Computed values

| Crystal | Case | Method | Remark | Si 2p3/2 core-level shift relative to Si bonded to 2 N and 2 C in gas-phase SiMe2(NMe2)2 [eV] |
|---|---|---|---|---|
| α-cristobalite SiO2(101) with 4.9 single silanols per nm² | Si atom (in C4H12NSi; bonded to N and 2 C, and to O of the surface) of the adsorbed product of the step O-H* + SiMe2(NMe2)2 → O-SiMe2(NMe2)* + HNMe2, coverage 0.61 per nm² | HSE06 ΔSCF on r²SCAN+rVV10 geometries | not checked against measurements; the product may have lower forms | 1.10 |